Simulation summary

gas-phase proton-transfer reaction SiBrI3 + HI → SiI4 + HBr by PBE0-D3(BJ)//ωB97X-D3(BJ) (remark: the same calculation in ωB97M-V missed its lab check on activation energies) → enthalpic barrier at 298 K from infinitely separated reactants along the singlet reaction path 149.0 kJ/mol
the gas-phase protolysis MoO2I2 + CH3CH(CH3)OH → MoO2(CH3CH(CH3)O)I + HI by PBE0-D3(BJ)//ωB97X-D3(BJ) (remark: the same calculation in ωB97M-V missed its lab check on activation energies) → enthalpic barrier at 298 K from infinitely separated reactants along the singlet reaction path 26.0 kJ/mol
the gas-phase abstraction VCl4 + CH3 → VCl3 + CH3Cl by PW6B95-D3(BJ)//ωB97X-D3(BJ) (remark: the same calculation in ωB97M-V missed its lab check on activation energies) → transition-state enthalpy relative to the separated reactants at 298 K for the triplet pathway -2.2 kJ/mol
gas-phase abstraction Ti(CH3CH(CH3)O)4 + H → Ti(CH3CH(CH2)O)(CH3CH(CH3)O)3 + H2 by ωB97M-V//ωB97X-D3(BJ) (remark: this method missed its lab check on activation energies) → enthalpy barrier at 298 K with respect to the free reactants on the doublet potential energy surface 39.1 kJ/mol
the gas-phase ligand exchange Si(CH3)3(N(CH3)2) + GeH4 → SiH(CH3)3 + GeH3N(CH3)2 by PW6B95-D3(BJ)//ωB97X-D3(BJ) (remark: not checked against measurements) → enthalpic barrier at 298 K from infinitely separated reactants along the singlet reaction path 159.7 kJ/mol
gas-phase protolysis Ni(CH2CHCH2)Cp + H2O2 → Ni(OOH)Cp + CH3CHCH2 by ωB97M-V//ωB97X-D3(BJ) (remark: this method missed its lab check on activation energies) → transition-state enthalpy relative to the separated reactants at 298 K for the triplet pathway 59.1 kJ/mol
gas-phase abstraction Ta((CH3)3CN)(N(CH3)2)3 + CH3 → Ta(CH3C(CH2)(CH3)N)(N(CH3)2)3 + CH4 by PW6B95-D3(BJ)//ωB97X-D3(BJ) (remark: the same calculation in ωB97M-V missed its lab check on activation energies) → enthalpy barrier at 298 K with respect to the free reactants on the doublet potential energy surface 44.3 kJ/mol
exchange reaction SiH(OCH3)3(g) + BH3(g) → SiH2(OCH3)2(g) + BH2OCH3(g) by PBE0-D3(BJ)//ωB97X-D3(BJ) (remark: not checked against measurements) → enthalpic barrier at 298 K from infinitely separated reactants along the singlet reaction path -21.0 kJ/mol
the gas-phase protolysis SiBr4 + CH3CH2OH → SiBr3OCH2CH3 + HBr by r2SCAN-D4//ωB97X-D3(BJ) (remark: the same calculation in ωB97M-V missed its lab check on activation energies; part of the path wasn't followed, so the barrier may be higher) → enthalpic barrier at 298 K from infinitely separated reactants along the singlet reaction path 44.3 kJ/mol
gas-phase oxidative-addition pathway from Mo(CH2CHCHCH2)2 + NH3 to MoH(CH2CHCHCH2)2(NH2) by ωB97M-V//ωB97X-D3(BJ) (remark: this method missed its lab check on activation energies) → transition-state enthalpy relative to the separated reactants at 298 K for the triplet pathway 74.5 kJ/mol
gas-phase oxidative-addition pathway from PtCl2(CO)2 + SiHCl3 to PtH(SiCl3)Cl2(CO)2 by r2SCAN-D4//ωB97X-D3(BJ) (remark: the same calculation in ωB97M-V missed its lab check on activation energies) → enthalpic barrier at 298 K from infinitely separated reactants along the singlet reaction path 117.2 kJ/mol
gas-phase oxidative addition Mo(EtCp)2 + CH3OH → MoH(CH3O)(EtCp)2 by r2SCAN-D4//ωB97X-D3(BJ) (remark: the same calculation in ωB97M-V missed its lab check on activation energies) → enthalpic barrier at 298 K from infinitely separated reactants along the singlet reaction path 26.3 kJ/mol
gas-phase proton-transfer reaction SiH2ClF + HF → SiH2F2 + HCl by PBE0-D3(BJ)//ωB97X-D3(BJ) (remark: the same calculation in ωB97M-V missed its lab check on activation energies) → enthalpic barrier at 298 K from infinitely separated reactants along the singlet reaction path 85.8 kJ/mol
gas-phase protolysis Ir(EtCp)(CO)2 + CH3OH → Ir(CH3O)(CO)2 + EtCpH, EtCpH: 1-ethylcyclopentadiene by r2SCAN-D4//ωB97X-D3(BJ) (remark: the same calculation in ωB97M-V missed its lab check on activation energies; the saddle lies below the separated products; part of the path wasn't followed, so the barrier may be higher) → enthalpic barrier at 298 K from infinitely separated reactants along the singlet reaction path 59.6 kJ/mol
gas-phase abstraction Rh(C2H4)2(acac) + Br → Rh(CH3C(O)CHC(CH2)O)(C2H4)2 + HBr, acac: acetylacetonate by r2SCAN-D4//ωB97X-D3(BJ) (remark: the same calculation in ωB97M-V missed its lab check on activation energies; the saddle lies below the separated products) → enthalpy barrier at 298 K with respect to the free reactants on the doublet potential energy surface -9.2 kJ/mol
the gas-phase abstraction Rh(Me-amd)(CO)2 + CH3 → Rh(CH3NC(CH3)NCH2)(CO)2 + CH4, Me-amd: N,N'-dimethylacetamidinate by PBE0-D3(BJ)//ωB97X-D3(BJ) (remark: the same calculation in ωB97M-V missed its lab check on activation energies) → enthalpy barrier at 298 K with respect to the free reactants on the doublet potential energy surface 13.9 kJ/mol
gas-phase ligand exchange TiCpCl3 + SiH3N(CH3)2 → Ti(N(CH3)2)CpCl2 + SiH3Cl by r2SCAN-D4//ωB97X-D3(BJ) (remark: not checked against measurements) → enthalpic barrier at 298 K from infinitely separated reactants along the singlet reaction path 59.9 kJ/mol
the gas-phase ligand exchange WO(CH3)3Cl + Al(CH3)3 → WO(CH3)4 + Al(CH3)2Cl by PW6B95-D3(BJ)//ωB97X-D3(BJ) (remark: not checked against measurements; the saddle lies below the separated products) → enthalpic barrier at 298 K from infinitely separated reactants along the singlet reaction path -46.4 kJ/mol
bimolecular gas-phase abstraction step CH3 + Hf(CH3O)4 → CH4 + Hf(CH3O)3(HCHO) by r2SCAN-D4//ωB97X-D3(BJ) (remark: the same calculation in ωB97M-V missed its lab check on activation energies) → enthalpy barrier at 298 K with respect to the free reactants on the doublet potential energy surface 23.6 kJ/mol
gas-phase proton-transfer reaction NbCl4F + HF → NbCl3F2 + HCl by PW6B95-D3(BJ)//ωB97X-D3(BJ) (remark: the same calculation in ωB97M-V missed its lab check on activation energies) → enthalpic barrier at 298 K from infinitely separated reactants along the singlet reaction path 3.9 kJ/mol
gas-phase proton-transfer reaction GeCl2F2 + HF → GeClF3 + HCl by CCSD(T)//ωB97X-D3(BJ) (remark: the same calculation in ωB97M-V missed its lab check on activation energies; its basis overbinds saddles with such heavy atoms, so the barrier is probably too low) → enthalpic barrier at 298 K from infinitely separated reactants along the singlet reaction path 105.8 kJ/mol
the gas-phase protolysis Ir(acac)(CO)2 + (CH3)2NNH2 → Ir(CH3N(CH3)NH)(CO)2 + Hacac, Hacac: acetylacetone (enol), acac: acetylacetonate by PW6B95-D3(BJ)//ωB97X-D3(BJ) (remark: the same calculation in ωB97M-V missed its lab check on activation energies; the saddle lies below the separated products) → enthalpic barrier at 298 K from infinitely separated reactants along the singlet reaction path 61.7 kJ/mol
gas-phase protolysis MoH2Cp2 + H2O2 → MoH(OOH)Cp2 + H2 by ωB97M-V//ωB97X-D3(BJ) (remark: this method missed its lab check on activation energies) → enthalpic barrier at 298 K from infinitely separated reactants along the singlet reaction path 198.5 kJ/mol
the gas-phase protolysis Pt(CH3)(NH2)(cod) + NH3 → Pt(NH2)2(cod) + CH4, cod: 1,5-cyclooctadiene by PW6B95-D3(BJ)//ωB97X-D3(BJ) (remark: the same calculation in ωB97M-V missed its lab check on activation energies) → enthalpic barrier at 298 K from infinitely separated reactants along the singlet reaction path 188.9 kJ/mol
the gas-phase abstraction CuCl + GeH3 → Cu + GeH3Cl by r2SCAN-D4//ωB97X-D3(BJ) (remark: the same calculation in ωB97M-V missed its lab check on activation energies; the saddle lies below the separated products) → enthalpy barrier at 298 K with respect to the free reactants on the doublet potential energy surface -65.5 kJ/mol
gas-phase proton-transfer reaction Ti(CH3O)3F + CH3OH → Ti(CH3O)4 + HF by PBE0-D3(BJ)//ωB97X-D3(BJ) (remark: the same calculation in ωB97M-V missed its lab check on activation energies; the saddle lies below the separated products) → enthalpic barrier at 298 K from infinitely separated reactants along the singlet reaction path 15.5 kJ/mol
homogeneous gas reaction MoO2Cl2 + HF → MoO(OH)Cl2F (addition route) by ωB97M-V//ωB97X-D3(BJ) (remark: not checked against measurements) → enthalpic barrier at 298 K from infinitely separated reactants along the singlet reaction path 56.4 kJ/mol
gas-phase reaction of Al(CH3)2Cl with (CH3)3CNH2 to form Al((CH3)3CNH)(CH3)Cl by proton transfer and CH4 elimination by r2SCAN-D4//ωB97X-D3(BJ) (remark: the same calculation in ωB97M-V missed its lab check on activation energies) → enthalpic barrier at 298 K from infinitely separated reactants along the singlet reaction path -7.9 kJ/mol
the gas-phase insertion SiH2I2 + SiF2 → SiHF2SiHI2 by PBE0-D3(BJ)//ωB97X-D3(BJ) (remark: the same calculation in ωB97M-V missed its lab check on activation energies) → enthalpic barrier at 298 K from infinitely separated reactants along the singlet reaction path 77.9 kJ/mol
addition Mo((CH3)3CN)2(N(CH3)2)2(g) + SiH4(g) → Mo((CH3)3CNH)((CH3)3CN)(N(CH3)2)2(SiH3)(g) by PW6B95-D3(BJ)//ωB97X-D3(BJ) (remark: not checked against measurements) → enthalpic barrier at 298 K from infinitely separated reactants along the singlet reaction path 161.1 kJ/mol
gas-phase abstraction Sc(Me-amd)Cp2 + CH3 → Sc(CH3NC(CH2)NCH3)Cp2 + CH4, Me-amd: N,N'-dimethylacetamidinate by r2SCAN-D4//ωB97X-D3(BJ) (remark: the same calculation in ωB97M-V missed its lab check on activation energies) → enthalpy barrier at 298 K with respect to the free reactants on the doublet potential energy surface 23.3 kJ/mol
homogeneous gas reaction VOCl3 + Si2H6 → V(SiH3O)(SiH3)Cl3 (addition route) by CCSD(T)//ωB97X-D3(BJ) (remark: not checked against measurements; its basis overbinds saddles with such heavy atoms, so the barrier is probably too low) → enthalpic barrier at 298 K from infinitely separated reactants along the singlet reaction path 118.2 kJ/mol